Calculated properties

monoclinic La2C2O (C2/c) / r2SCAN / Fermi-level density of states: 0.30 per eV per atom
orthorhombic BiPtSr (Pnma) / r2SCAN+rVV10 / Fermi-level density of states: 0.48 per eV per atom
orthorhombic PdAgF5 (Immm) / r2SCAN / Fermi-level density of states: 0.25 per eV per atom
Ba3Ti2TaO9 (P-3m1) / r2SCAN+U / Fermi-level density of states: 0.14 per eV per atom
orthorhombic AlZn2Y (Cmcm) / r2SCAN / Fermi-level density of states: 0.48 per eV per atom
tetragonal Pd4Hf3Mg (P4/mmm) / r2SCAN / Fermi-level density of states: 0.74 per eV per atom
tetragonal ordered Ba0.25Sr0.75In (P4/mmm) / r2SCAN / Fermi-level density of states: 0.46 per eV per atom
tetragonal Ni12MnSb3 (P4/mmm) / r2SCAN / Fermi-level density of states: 0.60 per eV per atom
orthorhombic CaSr11Sb9 (Iba2) / r2SCAN+rVV10 / Fermi-level density of states: 0.35 per eV per atom
orthorhombic CrK3S4 (Fmm2) / r2SCAN+rVV10 / Fermi-level density of states: 0.59 per eV per atom
Cr5Ir6Ga (Immm) / r2SCAN / Fermi-level density of states: 0.87 per eV per atom
orthorhombic Rh2Te (Pnma) / r2SCAN / Fermi-level density of states: 0.26 per eV per atom
tetragonal Pd4CaP2 (P4_2/mnm) / r2SCAN / Fermi-level density of states: 0.53 per eV per atom
ScRuSb2 (P4/nmm) / r2SCAN / Fermi-level density of states: 0.37 per eV per atom
orthorhombic V3NbC2 (Imma) / r2SCAN / Fermi-level density of states: 0.65 per eV per atom
Sr2MgIn2 (C2/m) / r2SCAN / Fermi-level density of states: 0.81 per eV per atom
orthorhombic Al6Tc (Cmcm) / r2SCAN / Fermi-level density of states: 0.22 per eV per atom
monoclinic Zn4AuPd (C2/m) / r2SCAN / Fermi-level density of states: 0.36 per eV per atom
Sr2Mg2Zn15 (R-3m) / r2SCAN / Fermi-level density of states: 0.37 per eV per atom
tetragonal ordered SnAs0.75P0.25 (P4/mmm) / r2SCAN / Fermi-level density of states: 0.34 per eV per atom
Ti3Ta2B6 (Cmmm) / r2SCAN / Fermi-level density of states: 0.30 per eV per atom
orthorhombic Ga3Ir2La3 (Cmcm) / r2SCAN / Fermi-level density of states: 0.72 per eV per atom
Ta14WIr (Cmmm) / r2SCAN / Fermi-level density of states: 0.88 per eV per atom
Ti3V2Ga3 (Immm) / r2SCAN / Fermi-level density of states: 0.51 per eV per atom
monoclinic CuBiSe3 (C2/m) / r2SCAN+rVV10 / Fermi-level density of states: 0.31 per eV per atom
monoclinic Fe4La3CaO12 (Pm) / r2SCAN+U / Fermi-level density of states: 0.13 per eV per atom
monoclinic Fe2CoNiSr4O12 (Cm) / r2SCAN+U / Fermi-level density of states: 0.20 per eV per atom
rhombohedral Zn9Mg2Ba (R-3m) / r2SCAN / Fermi-level density of states: 0.26 per eV per atom
monoclinic Fe3MnP2 (Pm) / r2SCAN / Fermi-level density of states: 0.46 per eV per atom
Ta3Mo (Pmma) / r2SCAN / Fermi-level density of states: 0.86 per eV per atom
orthorhombic Co2Zr3 (Immm) / r2SCAN / Fermi-level density of states: 0.94 per eV per atom
Zr4NiGa3 (Pmm2) / r2SCAN / Fermi-level density of states: 0.76 per eV per atom